{"compound": "N hopping along CH2(for O)-Si⁴⁺-CH2(for O) at a Si(110)/SiO2 interface, model A (around 19: Si-O-Si 139° and 147°) at -1.2% strain", "method": "PET-MAD (a learned potential)", "final-state energy relative to the initial state of the hop [eV]": 2.12, "E_mig [eV]": 4.17}
{"compound": "Ge hopping along Si¹⁺-Si¹⁺-O at a Si(110)/SiO2 interface, model D (entry 51: Si-Si 2.46 Å, Si-O-Si 149°)", "method": "r²SCAN (CP2K, on a learned potential's structure, spin orbit: False)", "final-state energy relative to the initial state of the hop [eV]": -0.0753, "E_mig [eV]": 1.49}